1. AsIn3P2 in Pmm2, no. 25: HSE03 theoretical maximum gap around the Fermi energy 0.836 eV, theoretical ε(lowest unoccupied) − ε(highest occupied) 0.836 eV
2. (010) N2NbOY surface in Pmc21, no. 26, 18.5 Å film: HISS theoretical electronic band gap 3.58 eV
3. ZrCuGe in I4/mmm, Ga substituting for Ge, 25% Ga: SCAN+rVV10 electronic density of states near the Fermi level (within about 0.4 eV) 0.426 states/eV per atom
4. rock-salt CTh in Fm-3m, no. 225: r2SCAN+SOC ΔHf -0.50 eV atom⁻¹; vs experimental value: formation enthalpy -125 kJ/mol (NaCl type)
5. SrScPO in Pmc21, N substituting for O, 1 in 8: r2SCAN+D3(BJ) substitution energy E_sub 4.88 eV
6. B1 PSc, P-site Te (TeP), 1 in 27: SevenNet-0 (machine-learned potential) substitution energy E_sub 0.55 eV
7. AuCa4Ga3 in Pmm2, no. 25: r2SCAN+rVV10+SOC electronic density of states near the Fermi level (within about 0.4 eV) 0.611 states/eV per atom
8. half-Heusler MgNiSb in F-43m, no. 216, Mg-site Cd (CdMg), 6.25% Cd: HISS electronic density of states near the Fermi level (within about 0.4 eV) 0.354 states/eV per atom
9. Ga6N5P in R3: hybrid DFT (HSE06) theoretical electronic band gap 2.33 eV
10. L12 Cu3Pd in Pm-3m, no. 221, Pd-site Lu (LuPd), 1 in 8: MACE-MPA-0 (machine-learned potential) substitution energy E_sub 0.10 eV
11. K2N6NiO12Pb in Fm-3, no. 202: revPBE0 theoretical maximum gap around the Fermi energy 3.990 eV, theoretical ε(lowest unoccupied) − ε(highest occupied) 3.990 eV, maximum site-projected spin moment 1.579 μ_B
12. Co2MgP2 in I4/mmm, no. 139, Mg-site Ca (CaMg), 1 in 5: DFT (r2SCAN) substitution energy E_sub -1.11 eV
13. GeILa in P-3m1, no. 164: HSE06+D3(BJ) theoretical electronic band gap 0.00 eV
14. (010) GaO surface in Immm, no. 71, 9.9 Å film: hybrid DFT (HSE06) mean nearest-neighbour distance 1.925 Å, separation of the film's two opposite outermost atomic planes 7.903 Å, shortest interatomic distance d_min 1.892 Å
15. AgCuTl2Cl6 in I4/mmm, (100) surface, 13.7 Å film: r2SCAN+SOC (remark: doubtful) work function φ 6.47 eV
16. (101) AuPtW surface in P4/nmm, no. 129, 8.1 Å film: vdW-DF-cx (remark: doubtful: it includes the strain energy of another functional's geometry) surface formation energy 2.38 J/m2